compound, symmetry, system, lab value, theory, result
Hf2TiZr6Ag3, Cmmm, +3% biaxial strain in the (001) plane, -, DFT (r2SCAN), lowest zone-centre optic mode frequency (negative when imaginary) 71.29 cm^-1
SnAs₂Se₂Te₂, R3m, -, -, rVV10, lowest zone-centre optic mode frequency (negative when imaginary) -48.63 cm^-1
Mg₂Si, Fm-3m, +1% biaxial strain in the (111) plane, -, PBEsol+D3(BJ), lowest zone-centre optic mode frequency (negative when imaginary) 281.9 cm^-1
NiSiGe, F-43m, -, -, optPBE-vdW, lowest zone-centre optic mode frequency (negative when imaginary) 205.6 cm^-1
Li₂SnI₆, R-3, -, -, vdW-DF3-opt2, lowest zone-centre optic mode frequency (negative when imaginary) 50.55 cm^-1
AgGa2AsTe2, I-4m2, -, -, hybrid DFT (HSE06), lowest zone-centre optic mode frequency (negative when imaginary) 35.38 cm^-1
Hf2PtPd, Amm2, -, -, DFT (PBEsol), lowest zone-centre optic mode frequency (negative when imaginary) 89.54 cm^-1
Au₃Ag₂, I4/mmm, -, -, EAM (force field), lowest zone-centre optic mode frequency (negative when imaginary) 46.81 cm^-1
Ta₃B₄, Immm, -, -, DFT (r2SCAN), lowest zone-centre optic mode frequency (negative when imaginary) 142.6 cm^-1
TaNiP, P-6m2, -, -, PET-OMat-S (machine-learned potential), lowest zone-centre optic mode frequency (negative when imaginary) 170.0 cm^-1
TaVSi₂P₂, P4mm, on the lattice of TaVSi2As2, -, PET-OMat-S (machine-learned potential), lowest zone-centre optic mode frequency (negative when imaginary) 139.3 cm^-1
Cd2Be2STe3, P3m1, -, -, DFT (r2SCAN), lowest zone-centre optic mode frequency (negative when imaginary) -48.18 cm^-1
ZrO2, C2/m, -, "ZrO2 (cubic, Fm-3m): refractive index = 2.15 (gemstone cubic zirconia); ZrO2 (phase not stated): electronic permittivity = 4.8 (from refractive index squared)", DFT (r2SCAN), lowest zone-centre optic mode frequency (negative when imaginary) 126.1 cm^-1; average high-frequency dielectric constant 3.939; direction-averaged n(0) 1.985
ScTiRh, P-62m, -, -, hybrid DFT (HSE06), lowest zone-centre optic mode frequency (negative when imaginary) 52.67 cm^-1
Li₂TiCrS₄, P2/m, -, -, DFT (PBEsol), lowest zone-centre optic mode frequency (negative when imaginary) 27.43 cm^-1
CsKTiF₆, P312, on the lattice of CsKZrF6, -, DFT (r2SCAN), lowest zone-centre optic mode frequency (negative when imaginary) 28.54 cm^-1; average high-frequency dielectric constant 1.893; direction-averaged n(0) 1.376; birefringence n∥ − n⊥ relative to the optic axis -0.022